DFT results

wurtzite zinc monosulfide, -1% [11-20] uniaxial strain | PBE | calculated smallest direct gap 2.261 eV [experiment: unstrained ZnS (2H, P63mc): band gap 3.91 eV (2 K, gap at Gamma)]
anatase titanium(IV) oxide, biaxially strained by -2.4% in the (001) plane | PET-OMAD-S (machine-learned potential) | energy relative to the unstrained cell 11.33 meV/atom | mean in-plane stress, positive in tension -6.495 GPa